Calculated properties

Crystal  Symmetry  System  Method  Remark  log10 of the bromine solubility (atoms per host atom) at 100 °C  log10 of the bromine solubility (atoms per host atom) at 400 °C  log10 of the bromine solubility (atoms per host atom) at 800 °C
AlIr  Pm-3m  Br_i, under 1 bar each of HBr and H2, if no compound forms  PBEsol on rescaled r2SCAN geometries  not checked against measurements; the real crystal is probably full of vacancies, unlike this ideal one; the small cell strains the interstitial, raising its energy  -148.8  -84.6  -54.7
titanium disilicide  Cmcm  Br_i, Br takes a site of Si and pushes that atom out, under 1 bar of Br2, if no compound forms  DFT (r2SCAN)  not checked against measurements; the lowest interstitial has a host atom off its site, which may take a high barrier to reach  -104.3  -59.9  -39.2